Computed values

crystal	symmetry	theory	result
CaPd<sub>2</sub>Ga<sub>5</sub>	Immm	r2SCAN meta-GGA	shear modulus 32.9 GPa; Young's modulus 87.7 GPa; Poisson ratio 0.33; density 6.93 g/cm³; hydrostatic bulk modulus 85.4 GPa; universal anisotropy index 0.26
BaPdAl	P213	r2SCAN meta-GGA	energy of formation -0.6 eV per atom
As1 Cu1 Fr2 I6	Fm-3m	HSE06 hybrid DFT	calculated band gap 0.5 eV
Ni<sub>8</sub>Ga<sub>2</sub>Si	C2/m	r2SCAN meta-GGA	reflectance (450 nm) 50 %; reflectance (550 nm) 59 %; reflectance (633 nm) 63 %; reflectance (650 nm) 64 %